First-principles data

1. Cs2NaBr3 [No. 164]: PET-MAD-S 1.6 (machine-learned potential) stiffness matrix element C44 11.20 GPa
2. YMnC [No. 129]: PET-OMat-S (machine-learned potential) stiffness matrix element C44 42.78 GPa, Hill-averaged Poisson ratio 0.274, vL (polycrystal) 5.521 km s⁻¹, vt (polycrystal) 3.079 km s⁻¹, Debye temperature derived from elastic moduli 413.8 K
3. InGaAs2 [No. 115], with the lattice vectors of InGaSb2: r²SCAN stiffness matrix element C44 26.81 GPa, Hill-averaged Poisson ratio 0.005, vL (polycrystal) 3.379 km s⁻¹, vt (polycrystal) 2.383 km s⁻¹, Debye temperature derived from elastic moduli 242.4 K
4. In2GaAs3 [No. 156]: PET-MAD-S 1.6 (machine-learned potential) stiffness matrix element C44 26.09 GPa, Hill-averaged Poisson ratio 0.285, HV (empirical estimate) 4.343 GPa, vL (polycrystal) 4.188 km s⁻¹, vt (polycrystal) 2.296 km s⁻¹, Debye temperature derived from elastic moduli 255.3 K